Calculated properties

Nb2MoO8 (space group Cmm2), biaxial ε∥ = +1%, (001) plane by SCAN → hole effective mass (harmonic mean over directions) 2.291 m₀